Computed values

- orthorhombic NiTiGe (space group Pnma, orthorhombic), [010] axis strained uniaxially by +1%: MACE-MPA-0 (machine-learned potential) lowest optical phonon frequency at Γ (imaginary shown as negative) 84.05 cm-1
- monoclinic WMgS₄ (space group P2/c, monoclinic): PBEsol lowest optical phonon frequency at Γ (imaginary shown as negative) 46.64 cm-1
- rhombohedral MoNbVP₃ (space group R3, rhombohedral), +1.6% biaxial strain parallel to (0001), zero out-of-plane strain: r²SCAN lowest optical phonon frequency at Γ (imaginary shown as negative) 194.7 cm-1
- TaTi2N3 (space group R32): PET-OMat-S (machine-learned potential) lowest optical phonon frequency at Γ (imaginary shown as negative) 228.4 cm-1
- tetragonal GaPt₂Ti₃ (space group P4/mmm, tetragonal): PBEsol lowest optical phonon frequency at Γ (imaginary shown as negative) 68.86 cm-1, phonon contribution to the basal-plane electrical resistivity at room temperature 27.07 uOhm cm, e-ph resistivity at room temperature (I ∥ c) 25.94 uOhm cm, λ_ep 0.456, mean free path l_e of conduction electrons at room temperature 3.634 nm
- Na2GeN2 (space group I4/mmm), -1.5% biaxial strain in the (100) plane: CHGNet 0.3.0 (machine-learned potential) lowest optical phonon frequency at Γ (imaginary shown as negative) -194.1 cm-1
- orthorhombic silica (SiO₂) (space group C222₁, orthorhombic), [001] axis strained uniaxially by +3%: r²SCAN lowest optical phonon frequency at Γ (imaginary shown as negative) 17.77 cm-1, ⟨ε_∞⟩ 2.117, long-wavelength refractive index n_∞ averaged over polarisation directions 1.455; vs lab value: unstrained SiO2 (amorphous): electronic permittivity = 2.13 (293 K, square of refractive index); unstrained SiO2 (quartz, P3121): refractive index = 1.544 (at 589 nm, birefringent)
- tetragonal Ga₆P₂As₃Sb (space group P4̄m2, tetragonal), +2% equibiaxial strain in (001): GFN1-xTB (tight binding) lowest optical phonon frequency at Γ (imaginary shown as negative) 34.46 cm-1